Calculated properties

Compound; Case; Functional; Remark; Thermodynamically stable charge state with the Fermi level at the Ge valence band maximum [e]; Stable charge state at the Ge CBM [e]
a Ge vacancy near the interface of SiO2 on Ge(001); 3.4 Å into the Ge from interface 1, at a site bonded to 4 Ge; HSE06; "one site in one model; shallow levels aren't counted"; -1; -2
near-interface Ge vacancy in pseudomorphic Ge on Si(001); 0.7 Å into the Ge from interface 1, at a site bonded to 2 Ge + 2 Si; TASK; "one site in one model; shallow levels aren't counted"; -1; -2